SrYAgSe3 (Cmcm), +1.5% biaxial strain in the (100) plane by DFT (r2SCAN) => average electron effective mass 0.68 m_e
Ta7Mo (C2/m) by PET-OMat-S (machine-learned potential) => formation energy -0.04 eV atom⁻¹
chalcopyrite CdSiAs2 (I-42d) by DFT (LDA) => cell volume per atom 23.0 Å3/atom
MgSbF5 (Immm) by DFT-PBEsol (remark: doubtful) => average electron effective mass 0.82 m_e